Calculated properties

Q: What does B3LYP-D4/C-PCM give for the second TS in the oxidation of the Ga-N linkage of the GaCl₂(H₂O)-NH₂ GaN cluster by Br₂ in aqueous solution (3 further explicit waters, etchant at 1 mol/L, multistep oxidation; at this point: Br-Br breaks) (remark: the vibrations don't confirm a saddle)?
A: The Ga-N distance (bond to the leaving group) is 2.004 Å and the magnitude of the imaginary frequency is 27 cm-1.

Q: What does DFT (r2SCAN) give for an O atom (bonded to 3 In and 1 Ga; 3.42 Å from the defect) at an O vacancy holding one H (charge -1; as H on metal; the missing O was bonded to 2 In and 2 Zn; nearest metals In at 1.6 Å, In at 2.0 Å, Zn at 2.1 Å, Zn at 3.2 Å and Zn at 3.5 Å) in a-InGaZnO (In:Ga:Zn = 5:1:3) (remark: not checked against measurements; a learned potential made the glass; metals trap two of the electrons, and in HSE06 such forms are almost never as stable as charge +1; without the cell's charged background, about 0.2 eV higher per unit of positive charge; with the core hole its sign may differ)?
A: The initial-state O 1s binding-energy shift (relative to its element's mean in the defect-free film) is -0.11 eV and the initial-state O 1s binding-energy shift (relative to the same atom without the defect) is 0.20 eV.

Task: estimate the r²SCAN+rVV10 result for the reaction Si-CH3 + HBr → Si-Br + CH4 of one molecule with one Si-CH3 bond in organosilicate glass (SiCOH) with CH3/Si = 1 (Si₂₂C₂₂O₃₃H₆₆ model) (chosen typical bond 1.84 Å, attacked Si first shell O at 1.63, 1.63, 1.63 Å plus C at 1.84 Å, leaving C 3×H + 1×Si inclined 111°, 111°, 111° to the bond) (remark: the glass is a bond-switching model).
Answer: zero-point correction to the energy of the molecule beside the bond before it reacts (relative to the free gas and the empty glass) 0.06 eV, zero-point correction to the transition-state energy (relative to the free gas and the empty glass) 0.09 eV and zero-point correction to the reaction energy (from the free gas and the empty glass, with the by-product removed to the gas) 0.07 eV

Task: estimate the B3LYP-D4/C-PCM with 12 explicit outer waters result for the aqueous species Ce(O₂)(H₂O)₇²⁺ (tricapped trigonal prismatic, singlet, ligand bound by 2 O; ligand, in any protonation state: peroxide).
Answer: mean bond length from Ce to the ligand's O 2.172 Å, mean bond length from Ce to water 2.547 Å, number of hydrogen bonds donated to the outer waters 12 and number of hydrogen bonds accepted from the outer waters 3

Task: estimate the harmonic transition-state theory on r²SCAN+rVV10//rev-vdW-DF2 result for acetylacetonate transfer from adsorbed Al(N(CH₃)₂)(acac) to the Al/Ru-terminated RuAl(110) surface leaving adsorbed Al(N(CH₃)₂) (acac: acetylacetonate) (remark: the same calculation in rev-vdW-DF2 missed its lab check on barriers; DFT didn't follow the whole path; the slab's lower magnetic state isn't used).
Answer: log10 of the forward rate constant in s⁻¹ (200 °C) 1.2, log10 of the forward rate constant in s⁻¹ (300 °C) 3.2, log10 of the forward rate constant in s⁻¹ (400 °C) 4.6 and log10 of the backward rate constant in s⁻¹ (300 °C, per site at unit coverages) 8.9

Task: estimate the hybrid DFT (HSE06) result for the point defect Zr_Ga in zinc blende gallium monophosphide (charge -1, spin 1, about Td symmetry, nucleus: Zr with 4 P at 2.51 to 2.52 Å, part of the defect and with the most spin) (remark: hardly checked against measurements for such a metal; much of the isotropic part may be the PAW potential's error; the isotropic part is numerically unsure by about 3 MHz; the orbital term is left out, and may be large; the isotropic part lacks core polarization).
Answer: isotropic ⁹¹Zr hyperfine coupling a 44.1 MHz

Q: What does hybrid DFT (HSE06) give for the Hf_Al-Mg_Al complex in θ-aluminum(III) oxide in #12 (ground-state structure at each charge state q) (remark: not checked against measurements)?
A: The relaxation volume (charge 0) is 15.9 Å³, the slope of the formation energy with tensile biaxial strain in the (001) plane (charge 0) is -306 meV/% and the slope of the formation energy with tensile strain under uniaxial stress along [100] (charge 0) is -75 meV/%.

Task: estimate the hybrid DFT (HSE06) result for the point defect Fe_Sc in cubic scandium sesquioxide (site 8a, first coordination shell 6 × O, average site–O distance 2.12 Å) (remark: this method missed its lab check on levels).
Answer: emission width at 300 K (hole capture at charge -1) 0.70 eV

Task: estimate the DFT (r2SCAN) result for (0001) cleavage with Co replacing Ru atoms at the fracture plane in elemental ruthenium (Ru) in #194 (Co coverage of the plane 15.79 atoms nm⁻² or 1 per primitive 1×1 cell, no net cell charge, cleavage through a 2.13 Å interlayer gap).
Answer: largest atomic magnetic moment (rigidly separated, far apart) 2.05 μB

Task: estimate the LC-ωPBE-D3(BJ)/SMD//B3LYP-D4 with no outer waters result for the aqueous conversion of [Ti(SO4)(H2O)5]⁺ (octahedral, doublet, ligand bound by 1 sulfuryl O) to [Ti(SO4)(H2O)4]⁺ (octahedral, doublet, ligand bound by 2 sulfuryl O) (balanced by liquid water; ligand, in any protonation state: sulfate) (remark: not checked against measurements).
Answer: standard Gibbs energy change at 25 °C 8.6 kJ/mol

Q: What does r²SCAN on HSE06 geometries give for the point defect Ag_C in carbon (C) in #227 (charge +1, spin 1, about C3v symmetry, nucleus: C with 3 C at 1.50 Å and 1 Ag at 1.90 Å, 3.03 Å from the atom with the most spin)?
A: The net spin on the atom (in its Voronoi cell) is -0.048 electrons.

Task: estimate the DFT (PBEsol) result for the band of the Si-O stretch of O bonded to Hf and Si (mixed with the Hf-O stretch of O bonded to Hf and Si; one mode per cell) at the reacting site before the step O-Hf(NEtMe)(OH)2* + H2O → O-Hf(OH)3* + HNEtMe (earlier: Hf(NEtMe)4 binds at O-H and loses NEtMe as HNEtMe, then H2O replaces the grafted group's NEtMe with OH, releasing HNEtMe (twice)) on α-cristobalite SiO2(101) with 4.9 single silanols per nm² (1.6 nm² cell) (remark: not checked against measurements; rough, from few k-points).
Answer: infrared intensity (per cell, summed over both in-plane directions) 110 km/mol